DFT results

beta-InSe (space group P63/mmc), carriers: electrons | HSE06 | smallest principal electron effective mass (HSE06): 0.11 m_0 | effective mass m* of electrons along the axis of largest mass from the HSE06 hybrid functional: 0.15 m_0 | assured electron density-of-states effective mass (HSE06): 0.13 m_0 | electron Fermi-surface complexity factor calculated with the HSE06 hybrid functional: 1 | assured electron Fermi-surface complexity factor Nv*K* at the HSE06 level: 1 | min[E_CB2(k) − E_CB1(k)] for k near the CBM (HSE06): 1.08 eV
Ga1 Mn2 O6 Sb1 (space group R3, rhombohedral) | r²SCANh | site magnetic moment (max.): 4.20 μB | magnetization: 0.00 T | energy gain of the FM state over the most stable alternative spin configuration: -28 meV per magnetic atom
N6 Y1 Zr4 (space group Cmcm, orthorhombic), dilute-limit Pr incorporation | r²SCAN | E_sol(Pr): -2.68 eV | solution energy of Pr at the solubility limit: 0.09 eV | Pr solute misfit volume ΔV: 4.6 Å³
Cr1 Ni5 (space group C2/m, monoclinic) | r²SCAN+rVV10 | shear modulus μ: 106 GPa | Young's modulus (Y): 272 GPa
Ge1 Mn1 O4 Zn1 (space group P4_322, tetragonal) | r²SCAN+U+rVV10 | site magnetic moment (max.): 4.15 μB | magnetization: 0.00 T | energy gain of the FM state over the most stable alternative spin configuration: -39 meV per magnetic atom
Pt5Ge2 (space group C2/c) | r²SCAN | shear modulus μ: 55 GPa | Young's modulus (Y): 151 GPa
orthorhombic perovskite SrNbO3 (121) | r²SCAN+rVV10 | electron work function: 2.73 eV
Zr6N5 (space group C2/m) | r²SCAN, Reuss's bound at 300 K | BR (300 K, r2SCAN): 218.0 GPa
perovskite sodium trifluorozincate | HSE06 | theoretical electronic band gap: 6.45 eV
TaNi (space group R-3m) | r²SCAN (remark: the magnetic order is undecided) | site magnetic moment (max.): 0.54 μB | magnetization: 0.11 T | magnitude of the spin polarisation P at the Fermi energy: 3 % | energy gain of the FM state over the most stable alternative spin configuration: 0.0 meV per magnetic atom
AcN (space group P63mc) | r²SCAN+rVV10 | shear modulus μ: 17 GPa | Young's modulus (Y): 47 GPa
Sn2 Ti5 (space group C2/m, monoclinic) | r²SCAN | compression modulus: 113 GPa
zircon-type LuVO4 (space group I41/amd) | r²SCAN | electronic part of the relative permittivity at the r²SCAN level: 4.12
Mg5 N8 Ta3 (space group R-3m, rhombohedral) | r²SCAN+rVV10 | shear modulus μ: 161 GPa | Young's modulus (Y): 386 GPa
ordered K0.25Na0.75Li3SiO4 (space group I4/m, tetragonal) | r²SCAN | ΔEf: -2.51 eV/atom
Pd1 Si1 Th1 (112) (space group I4_1md, tetragonal) | r²SCAN | surface energy per unit area: 1.28 J m-2
ScTaRu2 (space group Fm-3m), (110) surface | r²SCAN+rVV10 | electron work function: 4.37 eV
Hg1 In6 Te4 (space group P-1, triclinic) | r²SCAN+rVV10 | D_calc: 6.95 g/cm^3 | decomposition energy (negative if stable): 98 meV/atom | E_coh per atom: 2.65 eV/atom | Fermi-level density of states: 0.31 per eV per atom
Ba2 O5 W1 (001) (space group Pnma, orthorhombic) | r²SCAN+rVV10 | E_vac − E_VBM: 3.98 eV
Sb3 Se6 Sm1 (space group P2_1/m, monoclinic) | r²SCAN+rVV10 | shear modulus μ: 15 GPa | Young's modulus (Y): 38 GPa
Ba1 La1 Te4 (space group Pmma, orthorhombic) | r²SCAN | shear modulus μ: 19 GPa | Young's modulus (Y): 50 GPa
As1 In3 Se2 (space group Immm, orthorhombic) | r²SCAN | D_calc: 6.60 g/cm^3 | decomposition energy (negative if stable): 107 meV/atom | E_coh per atom: 2.99 eV/atom | Fermi-level density of states: 0.26 per eV per atom
TbCu3Te3 (space group R-3) | HSE06 (remark: 4f levels left out) | theoretical direct band gap: 1.78 eV
Ba5Ta4O15 (space group P-3m1) | HSE06 | theoretical electronic band gap: 4.64 eV [experiment: optical gap 3.97 eV (hexagonal layered perovskite, powder, 298 K, UV-vis diffuse reflectance)]